Computed values

[PBE+D3(BJ)] SbVC₂ (space group #160), two-dimensional crystal, 2L (remark: doubtful): ionization potential (IP) = 5.67 eV
[PBE] Ir₃Pd₂Ni₃Si₄ (space group #6): density ρ = 11.35 g/cm3, average nearest-neighbor distance = 2.342 Å, cell parameter a = 5.804 Å, unit-cell edge length b = 3.784 Å, cell parameter along the c axis = 7.184 Å, β (conventional cell) = 91.07 °
[PBEsol] antifluorite dipotassium hexachloroplatinate, neutral Pt vacancy (V_Pt), 36-atom host supercell: average outward movement of the atoms coordinating the defect site = 0.055 Å, greatest distance moved by any host atom = 0.128 Å
[HSE06@PBE] ferroelectric lithium metaniobate: calculated bandgap = 5.45 eV [lab value: optical gap 3.7 eV (298 K)]
[PBE+D3(BJ)] ordered In₀.₅Ga₀.₅Se (space group #156): atomic volume = 26.7 Å^3/atom
[PBE+D3(BJ)] Bi₄Te₃SSe₂ (space group #6): effective mass of electrons = 0.13 mₑ
[RPBE] reidite (zirconium(IV) silicate) (space group #88), (001) face, 8.0 Å thick layer: calculated bandgap = 3.83 eV [lab value: bulk ZrSiO4 (body-centred tetragonal, I41/amd): band gap 6.5 eV (approximate)]
[PBEsol] YSc₇N₈ (space group #12): formation energy per atom = -2.05 eV per atom
[r2SCAN] rock-salt thorium nitride (space group #225), Cl-for-N substitution (Cl_N), 1 out of 16: density of states within about 0.4 eV of the Fermi energy = 0.423 states/eV per atom
[PET-OMat-S (machine-learned potential)] theta-CuGa₂: formation energy per atom = -0.08 eV per atom
[r²SCAN+rVV10] Sb₂SSeI₂ (space group #11): calculated largest energy gap near the Fermi level = 1.631 eV, calculated energy separation between the highest filled and lowest empty states = 1.631 eV
[PBEsol] HfSnS₄, (110) slab, approx. thickness: 8 Å, orientation: {100} (parent cubic basis), substitution: Se for outermost S: ionization potential (IP) = 6.05 eV
[PBEsol] CaMgZn₄As₄ (space group #2), neutral As-on-Zn antisite defect (As_Zn) (4-fold site), 30-atom host supercell: calculated energy separation between the highest filled and lowest empty states = 0.000 eV
[PBE+D3(BJ)] Ga2SeS (space group P63mc), sheet, 3 layers (remark: doubtful): ionization potential (IP) = 5.18 eV
[PET-MAD-S 1.6 (machine-learned potential)] Ta₂Nb₂PN₃ (space group #5): K_0 = 267 GPa
[MACE-MPA-0 (machine-learned potential)] GeSi₂ (space group #12), neutral H in an interstitial position (Hᵢ), 36-atom supercell, Si-rich conditions: formation enthalpy = 0.89 eV
[r2SCAN] ordered Sn₀.₅Ge₀.₅Te, two-dimensional crystal (remark: doubtful): electron affinity = 3.11 eV
[LDA] pyrite-type palladium diarsenide, neutral As vacancy (V_As), 24-atom supercell, Pd-rich conditions: formation enthalpy = 1.72 eV
[PBE+D3(BJ)] ordered In₀.₅Ga₀.₅P (space group #31), Pb-for-Ga substitution (Pb_Ga), -2.25% (001) epitaxial strain, dopant fraction 1/8 (remark: doubtful: it includes the strain energy of another functional's geometry): substitutional energy = 2.28 eV
[PBE] TiSiC₂ (space group #156), P-for-C substitution (P_C) (site 4 of 6), 1 out of 18: cell parameter a = 3.213 Å, cell parameter along the c axis = 16.28 Å, ⟨d⟩ from the doped site to its 4 NNs = 2.339 Å, atomic volume change ΔΩ/Ω_0 = 2.665 %
[PBE] Mo₂GaC MAX phase, neutral Ga vacancy (V_Ga), 32-atom cell, chemical potentials of the pure elements (remark: doubtful: it includes the strain energy of another functional's geometry): formation enthalpy = 1.84 eV
[LDA (VWN)] TiCoGe (space group P-62m): calculated bandgap = 0.00 eV
[PBE+D3(BJ)] Sn2S3Se (space group Imm2), (110) surface, 15.7 Å film: electron affinity = 5.25 eV
[PBE0] KCl (muriate of potash) (space group #71), O-for-Cl substitution (O_Cl), -1% (110) epitaxial strain, dopant fraction 1/16 (remark: doubtful): calculated largest energy gap near the Fermi level = 4.332 eV [lab value: undoped KCl (Fm-3m): band gap 8.7 eV]